Calculated properties

When a random alloy of GaP0.891As0.109 (F-43m) is calculated with HSE06 hybrid DFT, the theoretical band gap is 2.2 eV.